According to LDA, monoclinic GaIn2Se3 [C2/m, #12] (-3% (001) biaxial strain) has a theoretical minimum vertical band gap of 1.381 eV. According to PBE+U, orthorhombic CoCu2RbO3 [Pnma, #62] has an E_f of -1.07 eV atom⁻¹. At the PBEsol level, monoclinic Ni4HfSrSi4 [C2/m, #12] (+1.5% (010) biaxial strain) shows a theoretical band gap E_g of 0.00 eV. According to HSE06@PBE, a sheet of GeSb2S4 (remark: doubtful) has an ionization potential of 6.23 eV.